Computed values

* splitting of SiFN(CH3)2* into N(CH3)2* and SiF* on the NbSi2(10-12) surface with silicon as the outermost layer: r2SCAN+rVV10//rev-vdW-DF2 (remark: not checked against measurements) surface reaction energy ΔE, each adsorbate in its own cell -0.39 eV
* CH4 adsorption on Ge(100)-2×1 with a single Cl on each atom of every dimer, associative (non-dissociative) adsorption at 0.78 nm⁻²: r2SCAN+rVV10 (remark: not checked against measurements) adsorption energy (negative if bound) -0.11 eV
* gas-phase cleavage of the parent ion SiFI2⁺ into the fragment ion SiFI⁺ and atomic I: ωB97M-V//ωB97X-D3(BJ) (remark: not checked against measurements) fragmentation energy at 0 K 3.15 eV
* TiSi2 (Fddd), Fe migration by the vacancy mechanism, on Ti's site, paired with a vacancy of Ti, axes a < b < c: PBEsol on r2SCAN geometries (remark: not checked against measurements) binding energy of the solute–vacancy pair (positive values mean binding) 0.39 eV